First-principles data

TaS2 in No. 166
functional: r²SCAN+D3
maximum magnetic moment on an individual atom: 0.30 μ_B
saturation magnetic polarisation Js: 0.14 T
absolute spin polarisation at the Fermi level: 49 %
lowest energy among non-FM spin configurations, referenced to FM: 2 meV per magnetic atom

BeMn3O4 in No. 121
functional: r²SCAN+U
calculated smallest direct gap: 1.78 eV

TiVAl2 in No. 123
functional: r²SCAN
volume: 15.0 Å^3/atom

CsMnPt4Hg3 in No. 8
functional: the learned potential PET-OMATPES, at its own relaxed structure and not DFT's
MLIP-optimized volume: 24.57 Å^3/atom
formation energy of the structure optimised solely with a machine-learnt potential: -0.105 eV atom⁻¹
energy above hull after MLIP-only relaxation: 267 meV atom⁻¹

CdNb2O6 in No. 12
functional: r²SCAN+rVV10
mass per unit volume: 5.52 g cm⁻³
energy above the convex hull of competing phases: 28 meV atom⁻¹
E_coh per atom: 6.17 eV atom⁻¹
observed: CdNb2O6 (Pbcn): density 5.93 g/cm³ (single crystal, 290 K)

BaLu2ZnO5 in Imm2
functional: r²SCANh
formation energy: -3.13 eV atom⁻¹

FeCrWO6 in Cmmm
functional: PBE
maximum magnetic moment on an individual atom: 3.58 μ_B
saturation magnetic polarisation Js: 0.00 T
lowest energy among non-FM spin configurations, referenced to FM: -143 meV per magnetic atom

KNbF6 in No. 163
functional: r²SCAN
net magnetic moment μ: 0.00 Bohr magnetons per atom

Co3FeGaSe6 in No. 173
functional: r²SCAN
maximum magnetic moment on an individual atom: 3.53 μ_B
saturation magnetic polarisation Js: 0.00 T
lowest energy among non-FM spin configurations, referenced to FM: -199.6 meV per magnetic atom

RbTlTe2 in No. 82
functional: HSE06
calculated smallest direct gap: 0.88 eV

NbCo7 in Fm-3m, u: 9.5, j: 1.21, double counting: fixed, kelvin: 600
functional: PBEsol+DMFT at 600 K with U = 9.5 eV, J = 1.21 eV and a fixed double counting
magnetic-ion character at the poorer band edge in DMFT, set to 0 if gapless or if a wide band determines the gap: 0.0 %

Mn4Rh3Te4 in No. 215
functional: r²SCAN
volume: 20.4 Å^3/atom

CeU2O6 in P-3m1
functional: r²SCAN+U
volume: 13.6 Å^3/atom

KRhP in P4/nmm
functional: r²SCAN
rigidity modulus: 14 GPa
E: 35 GPa

CsCdScTe3 in No. 63
functional: r²SCAN
mass per unit volume: 5.14 g cm⁻³
energy above the convex hull of competing phases: 9 meV atom⁻¹
E_coh per atom: 3.27 eV atom⁻¹

Li2PdCr2O8 in No. 2
functional: r²SCAN
Vox vs. Li: 4.00 V
reduction limit V_red (vs. Li): 4.00 V
first-step Li extraction capacity: 49 mAh/g
Q_red (first step, Li uptake): 57 mAh/g